At the HSE06+D3(BJ) level, an O dangling bond (backed by one Si) with added H near the interface of amorphous SiO2 on monolayer MoS2 (at a depth of 1.1 Å in amorphous SiO₂ from interface 1) (remark: one site in one model; a lower structure may be missing; this method missed its lab check) shows a H binding energy at fixed charge state q = 0 (free-atom reference, positive = bound) of 5.32 eV, an atomic H binding energy (positive if bound), EF at mid-gap of single-layer MoS₂ of 4.40 eV and an Eb relative to an isolated H atom (positive if bound), EF at the conduction-band minimum of monolayer MoS₂ of 3.34 eV.
At the HSE06 on r²SCAN+rVV10 geometries level, Pca2₁ Hf₀.₅Zr₀.₅O₂ with Sr on 3.12% and W on 3.12% of the cation sites (stress-free, single Hf₁₅Zr₁₅SrWO₆₄ special quasirandom structure, collective polarization reversal through the Pbcm intermediate with oxygen crossing the cation planes) shows a calculated bandgap energy (at the transition state) of 3.83 eV.
According to DFT (r2SCAN), In:CdS in the wurtzite (P6₃mc) structure at [In] = 5.5×10²⁰ cm⁻³, i.e. 2.78% of the Cd sites (periodic impurities in the neutral charge state, lattice vectors from r2SCAN+rVV10 before doping) (remark: not checked against measurements) has a change in Fermi level penetration into the conduction band caused by the spin–orbit interaction (undoped host, rigid-band model, matched electron concentration) of 0.000 eV.
At the hybrid DFT (HSE06) level, the Cl-Be pair (Cl_C–Be_Si) in 4H-SiC (P6₃mc) (4H polytype, charge 0, spin 1/2, on the hexagonal site of C and the quasi-cubic site of Si, about C1 symmetry, nucleus: Cl with 3 Si at 2.21 to 2.50 Å and 1 Be at 2.23 Å, part of the defect, 2.5 Å from the atom with the most spin) shows a net spin within the atom's Voronoi cell of 0.020 electrons, a local s-channel spin population (PAW-sphere projection) of 0.005 electrons, a p-orbital spin population in the atom's PAW sphere of 0.007 electrons and an atomic d spin population ρd (PAW sphere) of 0.002 electrons.
At the RPBE//rev-vdW-DF2 level, SiH₃ at Ni-terminated Ni₂Si(100) (δ phase, b < a < c axis convention) precovered by 7.6 CH₃ per nm² (A = 1.05 nm²) (remark: the same calculation in rev-vdW-DF2 missed its lab check on clean surfaces; the search may have missed a lower arrangement of the layer) shows a ΔE_form (ref. SiH₄(g) and H₂(g)) of 0.76 eV and a change in E_ads with respect to the pristine surface (positive = less strongly bound) of 2.05 eV.
According to ωB97M-V/C-PCM//B3LYP-D4, Si-Ge bond breaking by OH⁻(aq) in SiGe modeled as a Si(SiH₃)₂(OH)-GeH₃ cluster (3 additional explicit H₂O, etchant at 1 mol L⁻¹, associative reaction path) (remark: this method missed its lab check; no saddle was found, so a constrained structure stands in for it) has a G_rel(TS2) at 25 °C (Si–Ge bond rupture, isolated reactants = 0) of -7.6 kJ mol⁻¹.
According to LC-ωPBE-D3(BJ)/SMD//B3LYP-D4 with no outer waters, the aqueous-phase reaction [Co(H₂O)₆]²⁺ + C₆H₁₅NO₃ → [Co(C₆H₁₅NO₃)(H₂O)₂]²⁺ + 4 H₂O (ligand, in any protonation state: triethanolamine) (remark: the same calculation in ωB97M-V/SMD missed its lab check; the method's mean absolute error on like measurements is 10.4 log units) has a log stability constant (log₁₀ K) at 25 °C of 12.5.
At the hybrid DFT (HSE06) level, Zn on Si's site next to interstitial Ni in diamond cubic Si (Fd-3m) (charge 0, spin 1, about C3v symmetry, nucleus: Si with 3 Si at 2.34 to 2.36 Å, 1 Ni at 2.49 Å and 1 Zn at 2.51 Å, 2.49 Å from the atom with the most spin, mean of 3 alike) (remark: the ground state is unsure) shows a net spin within the atom's Voronoi cell of 0.139 electrons, a local s-channel spin population (PAW-sphere projection) of 0.010 electrons and a p-orbital spin population in the atom's PAW sphere of 0.054 electrons.